Q: What does r2SCAN+rVV10 give for a top Ga atom (originally bonded to 5 F) carrying 2 NH2 (the surface has 2 F fewer) on fivefold site on the (011̄2) surface of GaF₃ (2.01 nm² supercell) (remark: a state may be metastable)?
A: The atoms-in-molecules (AIM) Bader charge of Ga is 2.01 e, the combined Bader charge of the ligands is -0.83 e, the Ga atom outward displacement is 0.21 angstrom, the length of the shortest bond between Ga and a surface atom is 1.86 angstrom and the residual coordination number of the Ga atom to the surface is 3.

Task: estimate the r2SCAN+rVV10 result for a top Ga atom (originally bonded to 3 N and 3 F) carrying 1 I (the surface has 1 F fewer) on GaN (0001) slab carrying 0.75 F per top Ga (1.40 nm² supercell) (remark: the polar slab has an unscreened field).
Answer: atoms-in-molecules (AIM) Bader charge of Ga 1.60 e, Ga atom outward displacement -0.07 angstrom, length of the shortest bond between Ga and a surface atom 1.94 angstrom and residual coordination number of the Ga atom to the surface 3